First-principles data

Q: What does r2SCAN+rVV10 give for orthorhombic CsNaCuTaTe2Se2 (space group No. 40)?
A: The volume is 34.9 Å³ per atom.

Q: What does r2SCAN give for SrLa2ZnO5 (space group I4/mcm)?
A: The formation energy is -3.04 eV per atom.

Q: What does G0W0 from r2SCAN, before the exciton give for trigonal Mg3Si4H4Br6 (space group No. 164)?
A: The calculated band gap by G0W0, before the exciton is 3.60 eV.

Task: estimate the r2SCAN+rVV10 result for orthorhombic Zr2S (210) (space group No. 58).
Answer: surface energy 1.76 J/m²

Task: estimate the r2SCAN result for orthorhombic CeTh7O16 (space group No. 69).
Answer: formation energy -4.13 eV per atom

Q: What does HSE06 give for monoclinic Y2Se3 (yttrium sesquiselenide) (space group No. 12)?
A: The calculated band gap is 2.05 eV.

Q: What does r2SCAN give for hexagonal Ba3Pt2ZrO9 (10-10) (space group No. 194) (on: cation) (remark: with the NH3 split)?
A: The adsorption energy of NH3 on a metal or metalloid ion is -1.33 eV.

Task: estimate the r2SCAN result for monoclinic Zr3TiN5 (space group No. 8).
Answer: magnetic moment 0.00 μB per atom